Simulation summary

Formula; Symmetry; System; Method; Remark; Result
alpha-quartz germanium oxide; P3121; S_O defect, total spin moment of 0 μB in the +2 charge state and 1 μB in the +1 charge state, with a metastable structure in the +2 charge state; DD-r2SCAN; "the same atoms are lower as another defect; a lower electronic state was found; one vibration describes it poorly; such values missed their lab check"; "dimensionless Huang–Rhys coupling constant S for the defect relaxing in charge state +2 from its charge +1 geometry 76; ħω_eff, charge state q = +2, along the +2/+1 configuration coordinate 36 meV; dimensionless Huang–Rhys coupling constant S for the defect relaxing in charge state +1 from its charge +2 geometry 200; ħω_eff, charge state q = +1, along the +2/+1 configuration coordinate 16 meV; emission FWHM at 0 K for electron capture in charge state +2 0.61 eV"
α-aluminium oxide; R-3c; As_O defect, spin state with total moment 0 μB for defect charge +1 and 1 μB for defect charge 0; r2SCAN; "a lower electronic state was found; one vibration describes it poorly; such values missed their lab check"; "dimensionless Huang–Rhys coupling constant S for the defect relaxing in charge state +1 from its charge 0 geometry 41; ħω_eff, charge state q = +1, along the +1/0 configuration coordinate 29 meV; dimensionless Huang–Rhys coupling constant S for the defect relaxing in charge state 0 from its charge +1 geometry 81; ħω_eff, charge state q = 0, along the +1/0 configuration coordinate 27 meV; emission FWHM at 0 K for electron capture in charge state +1 0.66 eV; PL FWHM (0 K, hole capture, initial charge 0) 0.50 eV"
α-quartz silicon dioxide; P3221; (Al_Si–H_i) defect complex, spin state with total moment 1 μB for defect charge -1 and 0 μB for defect charge -2; r2SCAN; "one charge is never the lowest (negative U); the pair isn't bound at some charges; one vibration describes it poorly; such values missed their lab check"; "dimensionless Huang–Rhys coupling constant S for the defect relaxing in charge state -1 from its charge -2 geometry 57; ħω_eff, charge state q = -1, along the -1/-2 configuration coordinate 37 meV; dimensionless Huang–Rhys coupling constant S for the defect relaxing in charge state -2 from its charge -1 geometry 32; ħω_eff, charge state q = -2, along the -1/-2 configuration coordinate 73 meV; PL FWHM (0 K, hole capture, initial charge -2) 0.66 eV"
beta-gallia; -; (N_O–V_Ga) defect complex, Ga site with 4 O neighbours at a mean 1.84 Å and O site with 3 Ga neighbours at a mean 1.87 Å, magnetic moment 1 μ_B at q = +1 and 2 μ_B at q = 0, metastable configuration at q = +1; r2SCAN; "it has rearranged away from the named sites; the same atoms are lower as another defect; one charge is never the lowest (negative U); one vibration describes it poorly; from an extrapolated curve; such values missed their lab check"; dimensionless Huang–Rhys coupling constant S for the defect relaxing in charge state 0 from its charge +1 geometry 76
beta-trisilicon tetranitride; -; (Mg_Si–Si_N) defect complex, on N bonded to 3 Si at 1.74 Å on average, magnetization 0 μB per cell at charge +3 and 1 μB per cell at charge +2; r2SCAN; "it has rearranged away from the named sites; one vibration describes it poorly; such values missed their lab check"; "dimensionless Huang–Rhys coupling constant S for the defect relaxing in charge state +3 from its charge +2 geometry 36; ħω_eff, charge state q = +3, along the +3/+2 configuration coordinate 21 meV; dimensionless Huang–Rhys coupling constant S for the defect relaxing in charge state +2 from its charge +3 geometry 36; ħω_eff, charge state q = +2, along the +3/+2 configuration coordinate 24 meV; emission FWHM at 0 K for electron capture in charge state +3 0.44 eV; PL FWHM (0 K, hole capture, initial charge +2) 0.44 eV"